| formula | space group | system | functional | remark | ΔH_f [eV per atom] |
|---|---|---|---|---|---|
| In₂Y₇Se₃ | C2/m | - | SevenNet-l3i5 (machine-learned potential) | - | -1.0 |
| CuPt₂ | Cmcm | - | LDA | doubtful: it includes the strain energy of another functional's geometry | -0.1 |
| Cu₈AuPd₅ | Amm2 | - | r²SCAN | - | -0.1 |
| Ba2FeBiO6 | Fm-3m | - | HSE06 | not the ground state; doubtful: it includes the strain energy of another functional's geometry | -1.8 |
| ordered Ta₀.₈₇₅Nb₀.₁₂₅N | P6̄m2 | - | OFR2 | doubtful: it includes the strain energy of another functional's geometry | -1.3 |
| Ni₂NbTe₂Se | P2₁/m | nanosheet, 1 ML | r2SCAN+rVV10 | doubtful: it includes the strain energy of another functional's geometry | -0.4 |
| VTaO4 | P21/c | - | LDA | - | -3.0 |
| AgYSi | Pnma | - | LDA | doubtful: it includes the strain energy of another functional's geometry | -0.7 |